Calculated properties

- CrO (chromium(II) oxide) (Cmcm), start: HSE06: DFT (HSE06) HSE06 starting-point band gap for G0W0 3.08 eV
- MnFeO<sub>3</sub> (C2): r²SCAN+U maximum altermagnetic spin splitting 0.23 eV, mean altermagnetic band splitting 0.054 eV, energy of the lowest non-altermagnetic order relative to the lowest altermagnetic order 27.0 meV per magnetic atom
- Rb<sub>3</sub>CrF<sub>6</sub> (Fm-3m): r²SCAN+U+rVV10 calculated E<sub>gap</sub> 4.32 eV
- RbLaF<sub>4</sub> (I4<sub>1</sub>/amd): r²SCAN total magnetic moment per atom 0.00 μ_B/atom
- Ba<sub>2</sub>SrPuO<sub>6</sub> (P2<sub>1</sub>/c): r²SCAN theoretical density 6.80 g/cc, E<sub>compound</sub> − E<sub>competing</sub> phases -36 meV per atom, cohesive energy per atom 5.69 eV atom⁻¹
- Tl2TeCl6 (Fm-3m): r²SCAN+rVV10 theoretical density 4.97 g/cc, E<sub>compound</sub> − E<sub>competing</sub> phases -45 meV per atom, cohesive energy per atom 2.71 eV atom⁻¹
- Be2Sb2O7 (P-1): r²SCAN theoretical density 5.50 g/cc, cohesive energy per atom 4.97 eV atom⁻¹
- PbZnInF<sub>7</sub> (P1): HSE06 formation enthalpy -2.49 eV atom⁻¹